We ran r2SCAN on r2SCAN+rVV10 geometries on the adsorbed product of the step N-GaMe2* + NH3 → N-GaMe(NH2)* + CH4 (earlier: GaMe3 binds at N-H and loses Me as CH4) on GaN(10-10), with one NH2 on each top Ga and one H on each top N (coverage 1.01 per nm²) (remark: the product may have lower forms) and found that its ΔE_vac relative to the adsorbate-free surface is -0.07 eV.
We ran r2SCAN on r2SCAN+rVV10 geometries on intact adsorbed MoO2Cl2 on Ge(100)-(2×1) slab with one OH at the same end of every dimer in a row and one H at the opposite end (surface coverage 0.78 nm⁻²) and found that its ΔE_vac relative to the adsorbate-free surface is 0.47 eV.
When the adsorbed product of the step O-H* + O-SiH2Me* → (O)2SiHMe* + H2 (earlier: SiH3Me binds at O-H and loses H as H2) on a-SiO2 (4.1 OH/nm²) (surface coverage 0.69 nm⁻²) is calculated with r2SCAN on r2SCAN+rVV10 geometries (remark: one small patch, and a learned potential made the glass; the surface is metastable, as it has a lower form; the product may have lower forms), the ΔE_vac relative to the adsorbate-free surface is -0.19 eV.
We ran r2SCAN on r2SCAN+rVV10 geometries on reacted Ta(NMe2)5 (split into C8H24FN4Ta (with F from the slab, with no bond to the surface) and C2H6N (on Si)) on silicon (100) surface in the 2×1 reconstruction with one fluorine atom bonded to each dimer atom (surface coverage 0.85 nm⁻²) (remark: other products may be lower) and found that its ΔE_vac relative to the adsorbate-free surface is -1.35 eV.
We ran r2SCAN on r2SCAN+rVV10 geometries on the adsorbed product of the step O-H* + TiF4 → O-TiF3* + HF on hydroxylated anatase TiO2(001), with 4.7 terminal OH per nm² (coverage 0.78 per nm²) (remark: the real surface's full reconstruction is left out; the product may have lower forms) and found that its ΔE_vac relative to the adsorbate-free surface is 0.70 eV.
We ran r2SCAN on r2SCAN+rVV10 geometries on the adsorbed product of the step O-H* + O-MoO2Cl* → (O)2MoO2* + HCl (earlier: MoO2Cl2 binds at O-H and loses Cl as HCl) on hydroxylated monoclinic HfO2(-111), with 2.3 terminal OH and 2.3 bridging OH per nm² (coverage 0.76 per nm²) (remark: the product may have lower forms) and found that its ΔE_vac relative to the adsorbate-free surface is 0.66 eV.
When reacted SiH2I2 (split into H2ISi (on O) and I (on La)) on hydroxylated (0001) surface of hexagonal La2O3 with 10.0 OH groups per nm² (surface coverage 0.83 nm⁻²) is calculated with r2SCAN on r2SCAN+rVV10 geometries (remark: one of several forms of this termination; the surface is metastable, as it has a lower form; other products may be lower), the ΔE_vac relative to the adsorbate-free surface is 1.52 eV.
We ran r2SCAN on r2SCAN+rVV10 geometries on reacted SiCl4 (split into Cl3Si (on O) and Cl (on Al)) on hydroxylated α-Al2O3(1-102), with 4.1 terminal OH and 4.1 bridging OH per nm² (coverage 0.82 per nm²) (remark: other products may be lower) and found that its ΔE_vac relative to the adsorbate-free surface is 0.04 eV.
When the adsorbed product of the step Ti(NMe2)4 → Ti(NMe2)3* + NMe2* on bare (110) face of InP (surface coverage 0.68 nm⁻²) is calculated with r2SCAN on r2SCAN+rVV10 geometries (remark: the product may have lower forms), the ΔE_vac relative to the adsorbate-free surface is -1.10 eV.
When intact adsorbed trisilylamine on pristine monoclinic ZrO2(-111) (surface coverage 0.75 nm⁻²) is calculated with r2SCAN on r2SCAN+rVV10 geometries (remark: at best metastable, as a reacted form is lower), the ΔE_vac relative to the adsorbate-free surface is 0.23 eV.
When reacted SiMe3Cl (split into C3H9Si (on O) and Cl (on Sn)) on clean (110) face of SnO2 in the rutile structure (surface coverage 0.78 nm⁻²) is calculated with r2SCAN on r2SCAN+rVV10 geometries (remark: other products may be lower), the ΔE_vac relative to the adsorbate-free surface is -0.51 eV.
When intact adsorbed HCOOH on β-Ga2O3 (010) surface without adsorbates (surface coverage 0.73 nm⁻²) is calculated with r2SCAN on r2SCAN+rVV10 geometries (remark: the surface is metastable, as it has a lower form; at best metastable, as a reacted form is lower; a bond of the surface opens), the ΔE_vac relative to the adsorbate-free surface is 0.05 eV.
When intact adsorbed AsH3 on bare (110) face of GaAs (surface coverage 0.74 nm⁻²) is calculated with r2SCAN on r2SCAN+rVV10 geometries, the ΔE_vac relative to the adsorbate-free surface is -0.49 eV.